First-principles data

When the reaction N-H* + Mn(iPr-amd)2 → N-Mn(iPr-amd)* + HiPr-amd (Mn(iPr-amd)2 = bis(N,N'-diisopropylacetamidinato)manganese) on amorphous Si$_{3}$N$_{4}$ with surface densities of 4.3 NH$_{2}$ and 4.3 NH per nm² (2.33 nm² periodic slab, gas held at 10 Pa) is calculated with transition-state theory on ωB97M-V//r2SCAN+rVV10 (remark: not checked against measurements; its edge-sharing tetrahedra may be unusually reactive; one patch of a glass that a learned potential made; the slab has a lower form), the E$_{a}$ for desorption of the gaseous product (Arrhenius, 250 °C) is 1.28 eV and the log10(k$_{des}$/s⁻¹) of the gaseous product at 250 °C is 7.5.